Compound & Space group & Functional & Result \\
\hline
C16H12N2S & P-1 & r²SCAN with spin–orbit coupling & spin splitting ΔE$_{VB}$ 0.00 meV; valence-band spin-splitting strength α$_v$ 0.00 eV Å; conduction-band spin splitting Δ$_c$ 0.00 meV; spin-splitting parameter α of the conduction band 0.00 eV Å \\
lanthanum tungsten nitride (LaWN$_3$) & C2/c, #15 & r²SCAN with spin–orbit coupling & spin splitting ΔE$_{VB}$ 0.00 meV; valence-band spin-splitting strength α$_v$ 0.00 eV Å; conduction-band spin splitting Δ$_c$ 0.00 meV; spin-splitting parameter α of the conduction band 0.00 eV Å \\
Ga4Al2O9 & P-3c1 & r²SCAN with spin–orbit coupling & spin splitting ΔE$_{VB}$ 0.00 meV; valence-band spin-splitting strength α$_v$ 0.00 eV Å; conduction-band spin splitting Δ$_c$ 0.00 meV; spin-splitting parameter α of the conduction band 0.00 eV Å \\
Na$_4$ScSbO$_6$ & C2, #5 & r²SCAN with spin–orbit coupling & spin splitting ΔE$_{VB}$ 3 meV; conduction-band spin splitting Δ$_c$ 0.00 meV \\
Ag8SeCl6 & R-3 & r²SCAN with spin–orbit coupling & spin splitting ΔE$_{VB}$ 0.00 meV; valence-band spin-splitting strength α$_v$ 0.00 eV Å; conduction-band spin splitting Δ$_c$ 0.00 meV; spin-splitting parameter α of the conduction band 0.00 eV Å \\
La$_2$ZnO$_4$ & C2/m, #12 & r²SCAN with spin–orbit coupling & spin splitting ΔE$_{VB}$ 0.00 meV; valence-band spin-splitting strength α$_v$ 0.00 eV Å; conduction-band spin splitting Δ$_c$ 0.00 meV; spin-splitting parameter α of the conduction band 0.00 eV Å \\
RDP (RDP) & I-42d, #122 & r²SCAN with spin–orbit coupling & spin splitting ΔE$_{VB}$ 12 meV; conduction-band spin splitting Δ$_c$ 0.00 meV \\
Cs$_2$BaSrBr$_6$ & P2$_1$/c, #14 & r²SCAN with spin–orbit coupling & spin splitting ΔE$_{VB}$ 0.00 meV; valence-band spin-splitting strength α$_v$ 0.00 eV Å; conduction-band spin splitting Δ$_c$ 0.00 meV; spin-splitting parameter α of the conduction band 0.00 eV Å \\
PdZr2S4 & Cm & r²SCAN with spin–orbit coupling & spin splitting ΔE$_{VB}$ 69 meV; conduction-band spin splitting Δ$_c$ 0.00 meV; spin-splitting parameter α of the conduction band 0.13 eV Å \\
C9H14O2 & P21 & r²SCAN with spin–orbit coupling & spin splitting ΔE$_{VB}$ 0.00 meV; conduction-band spin splitting Δ$_c$ 0.00 meV \\
RbZn$_4$As$_2$P & P4/mmm, #123 & r²SCAN with spin–orbit coupling & spin splitting ΔE$_{VB}$ 0.00 meV; valence-band spin-splitting strength α$_v$ 0.00 eV Å; conduction-band spin splitting Δ$_c$ 0.00 meV; spin-splitting parameter α of the conduction band 0.00 eV Å \\
C$_{14}$H$_{12}$Br$_4$ & P-1, #2 & r²SCAN with spin–orbit coupling & spin splitting ΔE$_{VB}$ 0.00 meV; valence-band spin-splitting strength α$_v$ 0.00 eV Å; conduction-band spin splitting Δ$_c$ 0.00 meV; spin-splitting parameter α of the conduction band 0.00 eV Å \\
NaAcI4 & C2/m & r²SCAN with spin–orbit coupling & spin splitting ΔE$_{VB}$ 0.00 meV; valence-band spin-splitting strength α$_v$ 0.00 eV Å; conduction-band spin splitting Δ$_c$ 0.00 meV; spin-splitting parameter α of the conduction band 0.00 eV Å \\
La$_3$Ga$_2$AlO$_9$ & P-3m1, #164 & r²SCAN with spin–orbit coupling & spin splitting ΔE$_{VB}$ 0.00 meV; valence-band spin-splitting strength α$_v$ 0.00 eV Å; conduction-band spin splitting Δ$_c$ 0.00 meV; spin-splitting parameter α of the conduction band 0.00 eV Å \\
SrInF5 & C2/c & r²SCAN with spin–orbit coupling & spin splitting ΔE$_{VB}$ 0.00 meV; valence-band spin-splitting strength α$_v$ 0.00 eV Å; conduction-band spin splitting Δ$_c$ 0.00 meV; spin-splitting parameter α of the conduction band 0.00 eV Å \\
Rb$_3$CaPb$_2$F$_9$ & P-3m1, #164 & r²SCAN with spin–orbit coupling & spin splitting ΔE$_{VB}$ 0.00 meV; valence-band spin-splitting strength α$_v$ 0.00 eV Å; conduction-band spin splitting Δ$_c$ 0.00 meV; spin-splitting parameter α of the conduction band 0.00 eV Å \\
NaTl$_2$AsF$_6$ & Fm-3m, #225 & r²SCAN with spin–orbit coupling & spin splitting ΔE$_{VB}$ 0.00 meV; valence-band spin-splitting strength α$_v$ 0.00 eV Å; conduction-band spin splitting Δ$_c$ 0.00 meV; spin-splitting parameter α of the conduction band 0.00 eV Å \\
FrPaAs2 & R-3m & r²SCAN with spin–orbit coupling & spin splitting ΔE$_{VB}$ 0.00 meV; valence-band spin-splitting strength α$_v$ 0.00 eV Å; conduction-band spin splitting Δ$_c$ 0.00 meV; spin-splitting parameter α of the conduction band 0.00 eV Å \\
C15H14ClN5O4 & C2/c & r²SCAN with spin–orbit coupling & spin splitting ΔE$_{VB}$ 0.00 meV; valence-band spin-splitting strength α$_v$ 0.00 eV Å; conduction-band spin splitting Δ$_c$ 0.00 meV; spin-splitting parameter α of the conduction band 0.00 eV Å \\
BaLaAs$_2$Se$_6$ & P2$_1$/c, #14 & r²SCAN with spin–orbit coupling & spin splitting ΔE$_{VB}$ 0.00 meV; valence-band spin-splitting strength α$_v$ 0.00 eV Å; conduction-band spin splitting Δ$_c$ 0.00 meV; spin-splitting parameter α of the conduction band 0.00 eV Å \\
LiSr$_2$CuP$_2$ & P-6m2, #187 & r²SCAN with spin–orbit coupling & spin splitting ΔE$_{VB}$ 0.00 meV; conduction-band spin splitting Δ$_c$ 4 meV \\
caesium aluminium sulfate (CsAl(SO$_4$)$_2$) & P-3m1, #164 & r²SCAN with spin–orbit coupling & spin splitting ΔE$_{VB}$ 0.00 meV; valence-band spin-splitting strength α$_v$ 0.00 eV Å; conduction-band spin splitting Δ$_c$ 0.00 meV; spin-splitting parameter α of the conduction band 0.00 eV Å \\
CsKZn2Cl6 & C2/c & r²SCAN with spin–orbit coupling & spin splitting ΔE$_{VB}$ 0.00 meV; valence-band spin-splitting strength α$_v$ 0.00 eV Å; conduction-band spin splitting Δ$_c$ 0.00 meV; spin-splitting parameter α of the conduction band 0.00 eV Å \\
BaSb2Te4 & Fdd2 & r²SCAN with spin–orbit coupling & spin splitting ΔE$_{VB}$ 1 meV; conduction-band spin splitting Δ$_c$ 130 meV \\